Calculated properties

Formula; Symmetry; Case; Functional; Surface energy γ [J/m²]
C1 In1 Nb1 V1; P-3m1, no. 164; (10-10) facet; DFT (r2SCAN); 1.75
boron subphosphide (B6P); R-3m, no. 166; (10-10) facet; DFT (r2SCAN); 3.45
Ba2 Bi2 Mn2 O1; P63/mmc, no. 194; (10-11) facet; DFT (r2SCAN); 0.70
Au1 Ca1 P1; P63/mmc, no. 194; (10-13) facet; DFT (r2SCAN); 0.89
cubic double perovskite Ba2YIrO6; -; (210) facet; DFT (r2SCAN); 1.36
Ge1 Pt1 Te1; P213, no. 198; (201) facet; DFT (r2SCAN); 0.96
Ag4 Zr3; I4/mmm, no. 139; (112) facet; DFT (r2SCAN); 1.57
B1 Mo1 Nb1; Cmcm, no. 63; (041) facet; DFT (r2SCAN); 3.30
La4 Mg1 O12 Ti3; P-1, no. 2; (1-12) facet; DFT (r2SCAN); 1.23
Sb1 Sc2 Sn1; Cmcm, no. 63; (101) facet; DFT (r2SCAN); 0.71
Au2 Y5; C2/c, no. 15; (310) facet; DFT (r2SCAN); 1.21
BaZrTeO6; P-31c; (11-24) surface; DFT (r2SCAN); 0.84
Ca2Pd3; R-3m; (0001) surface; r²SCAN+rVV10; 0.80
V3 Zn1; Pm-3n, no. 223; (110) facet; DFT (r2SCAN); 2.35
Dy1 O6 Sb1 Sn1; P312, no. 149; (11-22) facet; DFT (r2SCAN); 1.31
Cu2 Pt1 Sc3; P-3m1, no. 164; (10-10) facet; DFT (r2SCAN); 1.47